Calculated properties

RPBE//r2SCAN+rVV10 gives the reaction O-AlMe2* + H2O → O-AlMe(OH)* + CH4 (co-reactant's ligand exchange; following O-H* + AlMe3 → O-AlMe2* + CH4; the grafted Al is bonded to one O and one OH of the surface) on hydroxylated α-Al2O3(0001) with 15.3 bridging OH/nm² (1.37 nm² cell) (remark: r2SCAN+rVV10 missed its lab check on barriers) an energy barrier measured from the adsorbed state of 0.74 eV, a TS energy vs. separated reactants of 0.47 eV and a reverse barrier from the adsorbed products of 1.85 eV.
hybrid DFT (HSE06) gives a gold-on-zirconium substitution (AuZr) in ordered Hf0.5Zr0.5O2 in P21 (an ordered alloy, with the pure elements as reservoirs) (remark: a hybrid suits this metal reservoir poorly; not checked against measurements) an energy of formation for net charge -3 with the electron chemical potential at the VBM of 20.93 eV.
ωB97M-V//ωB97X-D3(BJ) gives the reaction Ir(CO)(N2)(g) + e⁻ → Ir(N2)(g) + CO⁺(g) + 2e⁻ (remark: not checked against measurements) a minimum energy thermochemically required for the reaction at 0 K of 16.95 eV.
HSE06 ΔSCF on r2SCAN+rVV10 geometries gives a C atom (in C2H5; bonded to 3 H and C) of reacted InEt3 (split into C4H10In (on O) and C2H5 (on In)) on pristine am-InGaZnO4 surface (coverage 0.86 per nm²) (remark: not checked against measurements; one small patch, and a learned potential made the glass; other products may be lower) a core-level C 1s binding-energy shift (relative to C bonded to 3 H and C in gaseous InEt3) of 0.68 eV.
r2SCAN+rVV10 predicts that an individual Ru adatom on a one-atom-thick W overlayer lattice-matched to its Ru(0001) substrate (remark: the added element's arrangement is assumed) has an adatom–W bond length (shortest) at the most stable site of 2.42 Å, an elevation above the unadsorbed surface's outermost atom at the energetically lowest site of 1.84 Å, a Bader charge at the lowest-energy site of -0.53 e and a size of the adatom's Hirshfeld spin moment at its lowest-energy binding site of 0.00 Bohr magnetons.
r2SCAN+rVV10 predicts that a C atom (bonded to H, C and N; one of 2 alike) of intact adsorbed 1,3-dimethylimidazol-2-ylidene on CH3-terminated amorphous SiO2 (4.1 Si-CH3 nm⁻²) (coverage 0.69 per nm²) (remark: one small patch, and a learned potential made the glass) has a C-H bond distance of 1.08 Å, a length of the C–C bond of 1.35 Å, a C-N bond distance of 1.37 Å and a height h above the top non-H atom of the adsorbate-free slab of 0.1 Å.
DFT (r2SCAN) predicts that N on Si's site near the interface of Al2O3 on Si(001) (3.5 Å into the Si from interface 1, the upper (001) face of Si against Al2O3) (remark: one site in one model; includes a wider rearrangement of the stack; the same calculation in HSE06 missed its lab check) has an energy of the +1/0 charge transition level above the valence-band maximum of silicon of 0.30 eV.
r2SCAN+rVV10 gives one H2O molecule in a-SiO2 with OH:Si = 1:6 (Si36O75H6 cell) (at one cell's bottleneck, in a ring of 7 Si and 7 O atoms, centred 2.04 Å from the nearest atom of the undisturbed glass, closest contact H to O 1.97 Å, at the transition state) (remark: the glass is a bond-switching model) a guest harm. vib. freq. (7th highest, glass fixed) of 290 1/cm and a guest harm. vib. freq. (8th highest, glass fixed) of 180 1/cm.